Relaxed structures from a DFT study of interstitial C near the interface of nitrided SiO2 on the polar faces of 4H-SiC

They can include metastable forms and reference structures, such as a clean host or a free molecule. Learned potentials proposed many of the starting structures, and made any amorphous part.

A periodic cell (C84H3N13O62Si122, charge +1, net moment 1 μB), relaxed in r2SCAN:
284
Lattice="11.0972 0 0 -0.4268 11.089 0 -0.4669 -0.38 26.8402" pbc="T T T"
C 7.986 0.691 0.545
C 2.023 2.058 0.71
C 3.277 7.285 0.705
C 0.201 7.946 0.692
C 10.123 2.934 0.8
C 6.328 6.514 0.77
N 5.003 1.375 0.921
C 1.21 5.056 0.866
N 8.372 8.782 0.888
N 5.402 9.562 0.869
N 2.447 10.247 0.943
N 10.541 10.968 0.9
N 7.092 3.607 0.973
N 4.191 4.283 0.974
N 9.247 5.821 1.006
Si 9.726 1.13 1.313
Si 6.68 1.899 1.347
Si 5.02 7.852 1.29
Si 1.989 8.551 1.337
Si 10.042 9.287 1.299
Si 7.101 10.002 1.258
Si 1.574 0.322 1.361
Si 3.756 2.586 1.361
Si 0.759 3.329 1.425
Si 8.773 4.133 1.434
Si 5.838 4.773 1.444
Si 2.94 5.511 1.431
Si 8.045 7.073 1.404
Si 4.137 10.756 1.362
Si -0.161 6.247 1.471
C 9.682 1.131 3.216
C 6.709 1.854 3.241
C 4.989 7.772 3.204
C 1.989 8.496 3.233
C 10.123 9.237 3.213
C 7.127 10.026 3.187
C 1.576 0.377 3.251
C 3.711 2.589 3.258
C 0.744 3.332 3.293
C 8.83 4.086 3.301
C 5.853 4.825 3.308
C 2.88 5.561 3.298
C -0.121 6.286 3.321
C 7.977 7.054 3.28
C 4.14 10.732 3.25
Si 8.835 10.485 3.847
Si 6.275 0.138 3.878
Si 3.286 0.868 3.891
Si 0.299 1.603 3.885
Si 8.405 2.351 3.889
Si 5.425 3.086 3.899
Si 2.452 3.826 3.913
Si 10.546 4.559 3.923
Si 7.555 5.327 3.923
Si 4.581 6.061 3.908
Si 1.589 6.785 3.91
Si 9.687 7.537 3.907
Si 6.697 8.296 3.862
Si 3.707 9.006 3.866
Si 0.719 9.739 3.875
C 6.277 0.137 5.781
C 3.291 0.872 5.787
C 0.302 1.606 5.778
C 8.414 2.35 5.784
C 5.434 3.091 5.789
C 2.449 3.833 5.797
C 10.55 4.568 5.803
C 7.559 5.324 5.805
C 4.581 6.062 5.795
C 1.589 6.79 5.8
C 9.689 7.536 5.794
C 6.696 8.281 5.771
C 3.712 9.003 5.775
C 0.728 9.736 5.774
C 8.837 10.479 5.755
Si 1.583 0.369 6.397
Si 9.692 1.108 6.393
Si 6.71 1.858 6.414
Si 3.73 2.599 6.41
Si 0.738 3.334 6.407
Si 8.836 4.083 6.407
Si 5.854 4.822 6.42
Si 2.878 5.562 6.415
Si -0.126 6.303 6.411
Si 7.981 7.049 6.418
Si 4.997 7.783 6.417
Si 2.009 8.512 6.422
Si 10.119 9.257 6.411
Si 7.131 9.997 6.405
Si 4.144 10.728 6.411
C 1.587 0.367 8.28
C 9.694 1.106 8.274
C 6.71 1.864 8.305
C 3.736 2.606 8.29
C 0.74 3.339 8.289
C 8.832 4.092 8.281
C 5.852 4.824 8.311
C 2.881 5.564 8.296
C -0.13 6.311 8.289
C 7.985 7.047 8.313
C 4.996 7.78 8.311
C 2.009 8.514 8.322
C 10.122 9.261 8.307
C 7.131 9.996 8.301
C 4.143 10.729 8.309
Si -0.112 -0.105 8.936
Si 7.992 0.63 8.934
Si 5.003 1.368 8.937
Si 2.039 2.081 8.887
Si 10.099 2.839 8.867
Si 7.136 3.594 8.935
Si 4.15 4.329 8.948
Si 1.168 5.098 8.892
Si 9.273 5.808 8.935
Si 6.278 6.548 8.945
Si 8.417 8.773 8.943
Si 5.426 9.497 8.946
Si 3.293 7.281 8.957
Si 0.296 8.024 8.954
Si 2.436 10.238 8.954
C 2.05 2.072 10.749
C 10.093 2.84 10.717
C -0.103 -0.096 10.844
C 7.995 0.637 10.832
C 4.999 1.372 10.832
C 7.145 3.602 10.831
C 1.169 5.113 10.756
C 9.278 5.808 10.84
C 6.283 6.55 10.843
C 8.419 8.783 10.84
C 5.421 9.491 10.848
C 4.153 4.334 10.859
C 3.286 7.276 10.865
C 0.285 8.023 10.866
C 2.431 10.235 10.867
Si 0.737 3.34 11.155
Si 9.715 1.148 11.439
Si 6.706 1.878 11.442
Si 8.873 4.07 11.438
Si 7.996 7.054 11.448
Si 1.596 0.401 11.504
Si 3.709 2.605 11.463
Si 5.873 4.828 11.481
Si 2.849 5.547 11.492
Si -0.115 6.284 11.499
Si 4.993 7.759 11.494
Si 1.991 8.503 11.491
Si 10.121 9.283 11.486
Si 7.125 10.006 11.462
Si 4.148 10.736 11.464
C 0.744 3.334 12.88
C 9.735 1.176 13.338
C 6.693 1.889 13.312
C 8.007 7.064 13.319
C 3.695 2.615 13.371
C 8.914 4.057 13.355
C 5.916 4.838 13.399
C 2.833 5.511 13.43
C 4.977 7.732 13.415
C 1.978 8.499 13.378
C 10.115 9.313 13.402
C 7.119 10.016 13.352
C 4.15 10.725 13.354
C 1.6 0.423 13.496
C -0.116 6.262 13.466
Si 0.367 1.844 13.905
Si 8.416 2.369 13.922
Si 2.222 3.742 13.895
Si -0.362 4.387 13.908
Si 7.678 5.334 13.933
Si 3.698 9 13.925
Si 6.267 0.169 13.959
Si 3.343 0.894 14.014
Si 5.428 3.131 13.982
Si 4.56 5.974 14.048
Si 9.681 7.587 13.985
Si 6.705 8.271 13.982
Si 8.812 10.563 13.954
Si 1.587 6.75 14.088
Si 0.721 9.756 14.071
C 0.746 3.3 15.202
O 8.007 5.44 15.549
H 6.712 8.262 15.465
O 3.649 0.969 15.642
O 8.403 2.214 15.561
O 3.513 8.986 15.551
O 8.571 10.752 15.593
N 6.32 0.425 15.71
N 5.371 3.106 15.74
O 4.55 5.699 15.689
N 9.515 7.763 15.717
N 0.736 9.449 15.823
N 1.683 6.843 15.877
Si 7.947 0.78 16.198
Si 5.066 1.474 16.303
H 0.732 3.271 16.291
Si 2.157 8.502 16.289
Si 9.049 6.275 16.455
Si 5.008 4.499 16.698
O 10.451 5.44 16.714
Si -0.606 8.79 16.718
Si 0.676 6.293 17.174
O 6.159 5.142 17.646
O 7.991 0.929 17.776
O 3.928 3.979 17.827
O 0.067 7.703 17.753
O 2.593 8.567 17.82
O 4.918 1.554 17.922
O 8.344 6.568 17.862
O 9.778 9.703 17.852
Si 6.892 6.272 18.504
O 1.227 5.719 18.632
O 6.075 7.661 18.611
O 0.421 0.642 18.756
Si 4.035 2.65 18.763
O 2.543 2.099 19.006
Si 10.11 10.517 19.207
Si 7.728 0.405 19.267
O 6.214 10.297 19.262
Si 2.631 8.996 19.355
O 2.265 10.557 19.476
Si 1.798 0.819 19.595
Si 5.698 8.818 19.682
O 9.148 -0.096 19.82
O 4.114 8.824 19.92
O 7.242 5.688 19.977
Si 0.875 6.544 20.007
O 9.421 7.739 20.142
O 1.664 7.941 20.142
O 7.375 1.691 20.169
O 4.682 2.88 20.22
C 9.97 6.681 20.176
O -0.241 9.87 20.53
Si 8.563 5.383 20.834
O 8.903 3.807 20.857
O 6.349 8.394 21.092
O 1.417 0.964 21.179
Si 7.904 2.617 21.387
O 1.079 5.741 21.391
Si 5.125 2.63 21.752
Si 0.276 10.73 21.827
O 6.571 3.349 21.964
O 5.402 1.074 22.133
O 7.669 10.357 22.166
O 8.464 5.988 22.3
O 8.668 1.771 22.526
Si 6.638 9.163 22.471
O 3.974 3.146 22.743
O 10.575 0.016 22.784
O 1.345 9.954 22.763
Si 9.019 0.267 23.028
Si 1.231 5.799 23.012
O 5.311 9.789 23.141
Si 5.299 0.21 23.501
O 1.781 4.366 23.472
O 2.292 6.925 23.458
O 7.3 8.113 23.464
Si 7.651 6.557 23.569
O 6.316 5.664 23.7
O -0.166 6.131 23.736
O 3.761 0.217 23.922
Si 3.13 3.667 24.01
Si 2.057 10.371 24.166
O 8.669 -0.036 24.594
O 6.189 0.807 24.732
O 4.547 7.323 24.694
O 4.098 4.699 24.789
Si 2.951 7.526 24.803
Si 5.216 5.853 24.857
O 8.581 6.503 24.863
O 2.539 9.058 24.943
O 2.602 2.539 25.033
O 1.499 0.131 25.112
Si 10.085 6.038 25.122
O -0.076 2.139 25.203
O 8.266 2.336 25.34
Si 7.624 0.825 25.51
O 9.968 4.45 25.457
Si 1.403 1.647 25.676
Si 9.72 2.893 25.823
O 2.497 6.701 26.13
O -0.311 7.139 26.121
O 6.073 5.85 26.216
H 0.789 4.684 26.616

A periodic cell (C84H3N13O62Si122, charge -2), relaxed in r2SCAN:
284
Lattice="11.0972 0 0 -0.4268 11.089 0 -0.4669 -0.38 26.8402" pbc="T T T"
C 7.992 0.702 0.543
C 2.034 2.067 0.727
C 3.29 7.283 0.698
C 0.209 7.946 0.682
C 10.136 2.94 0.801
C 6.346 6.513 0.759
N 5.007 1.38 0.926
C 1.221 5.057 0.872
N 8.374 8.789 0.888
N 5.405 9.566 0.866
N 10.547 10.971 0.9
N 7.094 3.607 0.971
N 4.195 4.285 0.982
N 9.254 5.823 1.006
N 2.451 10.25 0.951
Si 9.73 1.139 1.308
Si 6.687 1.898 1.35
Si 5.029 7.853 1.277
Si 1.996 8.549 1.329
Si 10.048 9.288 1.292
Si 7.103 10.015 1.251
Si 1.58 0.328 1.364
Si 3.761 2.589 1.369
Si 0.767 3.333 1.43
Si 8.78 4.131 1.429
Si 5.846 4.778 1.439
Si 2.947 5.516 1.434
Si 8.052 7.077 1.404
Si 4.143 10.76 1.365
Si -0.155 6.248 1.466
C 9.683 1.134 3.215
C 6.709 1.859 3.243
C 4.993 7.774 3.197
C 1.992 8.497 3.228
C 10.126 9.238 3.207
C 7.129 10.031 3.184
C 1.578 0.381 3.252
C 3.714 2.592 3.264
C 0.746 3.335 3.297
C 8.832 4.088 3.298
C 5.856 4.829 3.304
C 2.882 5.564 3.3
C -0.121 6.289 3.317
C 7.978 7.058 3.277
C 4.143 10.735 3.252
Si 8.839 10.487 3.843
Si 6.277 0.143 3.872
Si 3.287 0.869 3.889
Si 0.299 1.603 3.883
Si 8.406 2.354 3.882
Si 5.428 3.091 3.899
Si 2.455 3.83 3.915
Si 10.545 4.564 3.919
Si 7.558 5.33 3.917
Si 4.584 6.064 3.904
Si 1.59 6.788 3.902
Si 9.688 7.54 3.901
Si 6.701 8.3 3.856
Si 3.709 9.009 3.859
Si 0.722 9.741 3.87
C 6.276 0.141 5.777
C 3.291 0.876 5.785
C 0.3 1.61 5.776
C 8.412 2.354 5.779
C 5.433 3.096 5.788
C 2.448 3.837 5.798
C 10.549 4.572 5.799
C 7.557 5.327 5.799
C 4.58 6.067 5.792
C 1.587 6.794 5.796
C 9.688 7.54 5.789
C 6.694 8.286 5.767
C 3.711 9.006 5.77
C 0.727 9.738 5.77
C 8.836 10.482 5.751
Si 1.581 0.373 6.394
Si 9.689 1.113 6.389
Si 6.707 1.862 6.412
Si 3.727 2.603 6.41
Si 0.735 3.338 6.404
Si 8.832 4.087 6.401
Si 5.851 4.827 6.418
Si 2.875 5.567 6.413
Si -0.129 6.307 6.406
Si 7.977 7.053 6.413
Si 4.993 7.788 6.415
Si 2.007 8.517 6.418
Si 10.116 9.261 6.406
Si 7.127 10.002 6.401
Si 4.141 10.732 6.408
C 1.579 0.369 8.274
C 9.684 1.109 8.268
C 6.7 1.867 8.302
C 3.728 2.608 8.288
C 0.732 3.342 8.284
C 8.821 4.094 8.273
C 5.841 4.826 8.307
C 2.873 5.568 8.292
C -0.138 6.314 8.282
C 7.973 7.049 8.306
C 4.986 7.783 8.307
C 2 8.517 8.317
C 10.113 9.264 8.299
C 7.12 9.999 8.296
C 4.135 10.731 8.306
Si -0.122 -0.101 8.93
Si 7.979 0.633 8.932
Si 4.991 1.37 8.938
Si 2.028 2.084 8.886
Si 10.088 2.843 8.861
Si 7.124 3.598 8.933
Si 4.137 4.332 8.949
Si 1.158 5.101 8.889
Si 9.262 5.811 8.929
Si 6.263 6.552 8.944
Si 0.285 8.027 8.95
Si 8.404 8.777 8.936
Si 5.413 9.5 8.948
Si 3.281 7.285 8.96
Si 2.424 10.241 8.954
C 2.034 2.075 10.745
C 10.079 2.844 10.706
C 1.157 5.115 10.748
C -0.118 -0.092 10.83
C 7.978 0.638 10.825
C 4.981 1.372 10.83
C 7.127 3.604 10.825
C 9.262 5.809 10.826
C 6.257 6.552 10.838
C 8.4 8.784 10.825
C 5.403 9.491 10.848
C 4.134 4.335 10.856
C 3.267 7.279 10.865
C 0.267 8.026 10.854
C 2.415 10.237 10.863
Si 0.723 3.342 11.151
Si 9.701 1.151 11.429
Si 6.688 1.878 11.443
Si 8.858 4.072 11.432
Si 7.974 7.052 11.435
Si 1.579 0.401 11.506
Si 3.693 2.606 11.467
Si 5.852 4.827 11.482
Si 2.832 5.551 11.501
Si -0.128 6.285 11.493
Si 4.97 7.761 11.508
Si 1.969 8.506 11.496
Si 10.102 9.287 11.476
Si 7.109 10.005 11.462
Si 4.13 10.733 11.472
C 0.725 3.34 12.874
C 9.718 1.183 13.312
C 6.671 1.889 13.305
C 8.893 4.057 13.337
C 7.974 7.057 13.289
C 7.099 10.016 13.345
C 3.675 2.619 13.372
C 5.886 4.836 13.392
C 2.809 5.518 13.44
C -0.134 6.263 13.439
C 4.946 7.736 13.435
C 1.943 8.505 13.37
C 10.083 9.319 13.371
C 4.128 10.722 13.358
C 1.578 0.427 13.486
Si 0.345 1.847 13.895
Si 8.397 2.365 13.914
Si 2.199 3.746 13.897
Si -0.385 4.394 13.9
Si 7.648 5.328 13.916
Si 8.791 10.576 13.948
Si 6.252 0.167 13.968
Si 3.322 0.894 14.014
Si 5.411 3.13 13.998
Si 9.653 7.584 13.95
Si 6.688 8.27 13.983
Si 3.65 9.002 13.956
Si 4.538 5.97 14.071
Si 1.557 6.767 14.106
Si 0.673 9.758 14.084
C 0.717 3.303 15.193
O 8.383 2.219 15.535
O 7.94 5.412 15.527
H 6.704 8.263 15.462
O 3.638 0.978 15.631
N 9.446 7.739 15.636
O 3.406 9.007 15.569
O 8.566 10.809 15.564
N 6.309 0.418 15.702
O 4.543 5.676 15.707
N 5.365 3.105 15.753
N 0.623 9.468 15.806
N 1.631 6.868 15.878
Si 7.931 0.797 16.254
Si 5.062 1.462 16.31
H 0.698 3.281 16.281
Si 2.026 8.548 16.327
Si 8.986 6.286 16.41
Si 5.004 4.488 16.747
O 10.393 5.465 16.665
Si 10.262 8.845 16.733
Si 0.588 6.347 17.176
O 6.115 5.153 17.725
O 0.012 7.779 17.699
O 7.826 1.211 17.784
O 3.899 3.921 17.834
O 8.276 6.638 17.777
O 2.491 8.664 17.85
O 4.878 1.51 17.914
C 9.264 9.603 18.012
O 7.935 9.956 18.015
Si 6.907 6.306 18.541
O 1.151 5.724 18.59
O 6.044 7.656 18.68
O 0.556 0.373 18.807
Si 4.014 2.591 18.779
Si 7.793 0.253 19.144
O 2.555 1.975 19.065
Si 2.531 8.864 19.44
Si 10.052 10.457 19.375
O 6.028 10.357 19.468
Si 1.85 0.685 19.701
Si 5.613 8.816 19.737
O 2.335 10.437 19.755
O 9.245 0.235 19.945
O 7.437 5.75 19.958
Si 0.677 6.397 20.027
O 4.023 8.576 19.956
O 7.314 1.604 20.13
O 10.146 6.165 20.14
O 1.437 7.85 20.107
O 4.655 2.866 20.224
Si 8.814 5.416 20.744
O 8.945 3.79 20.797
O -0.364 9.804 20.754
Si 7.92 2.578 21.245
O 6.27 8.375 21.155
O 1.397 0.92 21.26
O 1.217 5.661 21.381
Si 5.18 2.612 21.727
O 6.608 3.342 21.892
Si 0.239 10.715 21.948
O 7.777 10.278 22.147
O 5.411 1.062 22.157
O 8.588 6.001 22.235
O 8.631 1.77 22.484
Si 6.686 9.151 22.487
O 4.04 3.135 22.755
O 10.599 0.1 22.943
O 1.316 9.92 22.87
Si 9.011 0.291 22.997
Si 1.314 5.775 22.981
O 5.429 9.829 23.251
O 2.362 6.916 23.449
Si 5.329 0.233 23.532
O 1.858 4.364 23.528
Si 7.739 6.521 23.48
O 7.339 8.069 23.457
O 6.398 5.631 23.678
O -0.074 6.116 23.731
O 3.787 0.181 23.942
Si 3.209 3.649 24.022
Si 2.09 10.342 24.222
O 8.592 -0.023 24.561
O 4.606 7.292 24.699
O 6.15 0.902 24.784
O 4.192 4.667 24.81
Si 5.306 5.832 24.835
O 8.642 6.466 24.806
Si 3.008 7.496 24.8
O 2.6 9.027 24.989
O 2.66 2.524 25.053
Si 10.145 6.03 25.086
O 1.562 0.115 25.193
O -0.033 2.132 25.218
O 8.299 2.358 25.344
Si 7.613 0.863 25.501
O 10.032 4.449 25.467
Si 1.448 1.649 25.692
Si 9.759 2.895 25.821
O 2.534 6.667 26.124
O -0.288 7.14 26.111
O 6.142 5.847 26.214
H 0.803 4.681 26.623

A periodic cell (C84H3N13O62Si122, charge -2), relaxed in r2SCAN:
284
Lattice="11.0972 0 0 -0.4268 11.089 0 -0.4669 -0.38 26.8402" pbc="T T T"
C 8.008 0.708 0.549
C 3.302 7.286 0.704
C 0.221 7.953 0.685
C 2.048 2.08 0.752
C 10.152 2.947 0.813
C 6.358 6.518 0.763
N 5.016 1.385 0.932
C 1.233 5.064 0.88
N 8.386 8.793 0.891
N 5.416 9.571 0.87
N 10.559 10.977 0.906
N 7.106 3.612 0.975
N 4.206 4.29 0.99
N 9.264 5.827 1.01
N 2.463 10.255 0.962
Si 9.742 1.145 1.313
Si 6.699 1.901 1.35
Si 5.041 7.857 1.278
Si 2.007 8.553 1.332
Si 10.059 9.294 1.294
Si 7.115 10.021 1.252
Si 1.591 0.334 1.37
Si 3.774 2.595 1.381
Si 0.779 3.342 1.445
Si 8.792 4.136 1.432
Si 5.857 4.782 1.442
Si 2.958 5.521 1.44
Si 8.063 7.082 1.406
Si 4.154 10.765 1.369
Si -0.144 6.254 1.468
C 9.692 1.137 3.219
C 6.717 1.862 3.245
C 5.001 7.777 3.199
C 2 8.499 3.231
C 10.134 9.241 3.209
C 7.137 10.034 3.186
C 1.586 0.383 3.257
C 3.724 2.595 3.273
C 0.755 3.34 3.308
C 8.839 4.091 3.301
C 5.865 4.832 3.307
C 2.89 5.567 3.306
C -0.113 6.292 3.32
C 7.986 7.061 3.28
C 4.152 10.737 3.256
Si 8.846 10.489 3.844
Si 6.285 0.145 3.872
Si 3.296 0.872 3.892
Si 0.307 1.606 3.887
Si 8.414 2.357 3.882
Si 5.437 3.094 3.902
Si 2.464 3.833 3.92
Si 10.552 4.567 3.921
Si 7.566 5.332 3.917
Si 4.592 6.066 3.905
Si 1.597 6.79 3.904
Si 9.695 7.542 3.901
Si 6.708 8.302 3.856
Si 3.716 9.011 3.86
Si 0.729 9.743 3.871
C 6.28 0.14 5.778
C 3.295 0.875 5.788
C 0.305 1.609 5.779
C 8.416 2.353 5.779
C 5.437 3.096 5.79
C 2.454 3.837 5.802
C 10.552 4.572 5.801
C 7.56 5.327 5.799
C 4.585 6.067 5.793
C 1.592 6.793 5.797
C 9.691 7.539 5.789
C 6.697 8.285 5.766
C 3.715 9.006 5.771
C 0.731 9.737 5.771
C 8.84 10.481 5.751
Si 1.585 0.371 6.394
Si 9.692 1.111 6.386
Si 6.71 1.861 6.41
Si 3.732 2.602 6.41
Si 0.739 3.337 6.403
Si 8.834 4.086 6.398
Si 5.854 4.827 6.417
Si 2.88 5.567 6.413
Si -0.126 6.306 6.404
Si 7.979 7.052 6.41
Si 4.996 7.787 6.413
Si 2.011 8.515 6.417
Si 10.119 9.26 6.404
Si 7.13 10.001 6.399
Si 4.144 10.731 6.408
C 1.58 0.366 8.273
C 9.683 1.105 8.265
C 6.7 1.864 8.3
C 3.728 2.605 8.289
C 0.733 3.339 8.281
C 8.821 4.09 8.269
C 5.84 4.823 8.306
C 2.874 5.567 8.292
C -0.137 6.311 8.279
C 7.971 7.046 8.303
C 4.984 7.781 8.306
C 2.001 8.514 8.317
C 10.112 9.261 8.297
C 7.118 9.996 8.293
C 4.134 10.729 8.306
Si -0.123 -0.105 8.925
Si 7.978 0.63 8.926
Si 4.99 1.367 8.937
Si 2.028 2.079 8.883
Si 10.088 2.841 8.853
Si 7.122 3.595 8.929
Si 4.135 4.329 8.948
Si 1.159 5.097 8.883
Si 9.261 5.808 8.92
Si 6.259 6.549 8.94
Si 0.285 8.024 8.944
Si 8.401 8.773 8.928
Si 5.411 9.497 8.945
Si 3.28 7.283 8.96
Si 2.423 10.237 8.953
C 2.031 2.067 10.741
C 10.077 2.84 10.695
C 1.157 5.107 10.74
C -0.123 -0.097 10.825
C 7.973 0.634 10.819
C 4.977 1.367 10.83
C 7.122 3.599 10.82
C 9.259 5.804 10.816
C 6.247 6.546 10.833
C 0.264 8.02 10.847
C 8.392 8.777 10.816
C 5.395 9.485 10.845
C 4.126 4.33 10.857
C 3.26 7.275 10.87
C 2.41 10.232 10.863
Si 0.721 3.336 11.142
Si 9.696 1.15 11.416
Si 6.685 1.873 11.438
Si 8.855 4.066 11.418
Si 7.964 7.042 11.418
Si 7.101 9.999 11.45
Si 1.573 0.395 11.501
Si 3.687 2.599 11.465
Si 5.843 4.821 11.477
Si 2.826 5.546 11.504
Si -0.128 6.275 11.473
Si 4.963 7.757 11.511
Si 1.961 8.502 11.496
Si 10.094 9.279 11.46
Si 4.125 10.728 11.471
C 0.724 3.329 12.864
C 9.711 1.183 13.294
C 6.666 1.885 13.301
C 8.889 4.049 13.318
C 7.959 7.039 13.27
C 7.087 10.007 13.329
C 3.666 2.611 13.37
C 5.874 4.826 13.386
C -0.132 6.246 13.41
C 4.936 7.732 13.446
C 1.928 8.501 13.377
C 10.066 9.302 13.354
C 4.122 10.716 13.358
C 1.566 0.417 13.486
C 2.799 5.514 13.45
Si 0.336 1.84 13.885
Si 8.391 2.365 13.908
Si 2.191 3.737 13.896
Si -0.39 4.382 13.881
Si 7.636 5.309 13.896
Si 9.648 7.545 13.896
Si 8.779 10.573 13.909
Si 6.248 0.163 13.963
Si 3.314 0.887 14.013
Si 5.402 3.122 13.998
Si 6.686 8.263 13.975
Si 3.637 9.002 13.961
Si 4.53 5.961 14.079
Si 1.541 6.762 14.111
Si 0.645 9.753 14.07
C 0.706 3.292 15.183
O 8.372 2.249 15.539
O 7.929 5.355 15.508
H 6.73 8.256 15.454
O 8.557 10.842 15.508
O 3.633 0.967 15.629
N 9.472 7.631 15.576
O 3.365 9.03 15.574
N 6.315 0.423 15.696
O 4.534 5.663 15.714
N 5.357 3.096 15.751
N 0.556 9.466 15.809
N 1.589 6.891 15.893
Si 7.942 0.812 16.226
Si 5.059 1.452 16.306
H 0.681 3.271 16.27
Si 1.992 8.567 16.332
Si 8.993 6.203 16.386
Si 10.234 8.746 16.638
O 10.41 5.411 16.672
Si 4.993 4.472 16.758
Si 0.559 6.348 17.198
O 8.942 9.323 17.416
O 6.103 5.134 17.738
O -0.105 7.765 17.719
O 7.975 0.973 17.783
O 3.879 3.891 17.83
O 8.303 6.558 17.758
O 4.891 1.496 17.908
O 2.401 8.702 17.859
Si 6.935 6.272 18.544
O 1.156 5.755 18.6
O 6.121 7.649 18.668
C 8.752 9.818 18.696
O 0.579 0.144 18.838
Si 3.975 2.544 18.76
O 2.514 1.891 18.971
Si 7.999 0.176 19.264
O 6.117 10.324 19.413
Si 2.558 8.856 19.453
Si 1.861 0.611 19.695
Si 5.672 8.81 19.722
Si 10.013 10.513 19.674
O 2.414 10.42 19.828
O 4.069 8.53 19.866
O 7.461 5.72 19.961
O 7.318 1.563 20.099
Si 0.69 6.401 20.055
O 1.451 7.854 20.123
O 4.562 2.804 20.228
O 10.166 6.138 20.162
O 9.427 0.56 20.257
O 8.96 3.755 20.803
Si 8.832 5.38 20.757
O -0.338 9.794 20.967
O 1.424 0.938 21.245
Si 7.918 2.541 21.223
O 6.252 8.385 21.178
O 1.248 5.663 21.398
Si 5.16 2.599 21.71
O 6.585 3.341 21.802
Si 0.712 -0.294 22.061
O 5.402 1.059 22.172
O 8.605 5.965 22.246
O 7.857 10.248 22.163
Si 6.726 9.153 22.495
O 8.523 1.78 22.551
O 4.05 3.145 22.762
O 10.64 0.246 23.019
Si 9.033 0.32 23.003
Si 1.336 5.787 22.998
O 1.369 9.997 22.957
O 5.497 9.859 23.283
Si 7.756 6.504 23.483
O 2.375 6.938 23.462
O 7.356 8.05 23.456
Si 5.373 0.253 23.561
O 1.877 4.381 23.555
O 6.416 5.613 23.685
O -0.058 6.129 23.736
O 3.851 0.191 24.038
Si 3.229 3.656 24.035
Si 2.149 10.365 24.311
O 8.609 -0.027 24.569
O 4.628 7.289 24.705
O 6.186 0.948 24.799
O 4.214 4.667 24.828
Si 5.328 5.829 24.842
O 8.656 6.459 24.814
Si 3.033 7.496 24.817
O 2.637 9.025 25.045
O 2.682 2.533 25.069
Si 10.162 6.038 25.091
O -0.001 2.147 25.24
O 1.607 0.125 25.274
O 8.334 2.367 25.359
Si 7.647 0.874 25.506
O 10.062 4.459 25.479
Si 1.474 1.67 25.726
Si 9.788 2.906 25.835
O 2.554 6.654 26.131
O -0.272 7.151 26.114
O 6.164 5.851 26.221
H 0.816 4.683 26.632
